Computed values

| Compound | Symmetry | System | Method | Calculated width of the largest electronic gap close to E_F [eV] | Calculated highest occupied to lowest unoccupied eigenvalue gap [eV] | net spin magnetic moment per cell [μB] | Largest atomic spin magnetic moment [μB] |
|---|---|---|---|---|---|---|---|
| cubic LiScTl2F6 | Fm-3m, cubic | neutral V_Sc defect, 40 atoms per supercell | HSE06 | 2.403 | 1.414 | 1 | 0.261 |